Simulation summary

HfZrMoN3 in P-6m2
functional: HISS
calculated band gap: 0.0 eV

Sc2InAl2N5 in R3m
functional: r2SCAN+D3(BJ)
remark: without LO-TO splitting
highest zone-center phonon frequency: 738 cm⁻¹